- CaMg₂ZnF₈ in Cmmm: r²SCAN shear modulus 39.5 GPa, Young's modulus 104 GPa, Poisson ratio 0.32, density 3.47 g/cm³, hydrostatic bulk modulus 96.6 GPa, universal anisotropy index 2.1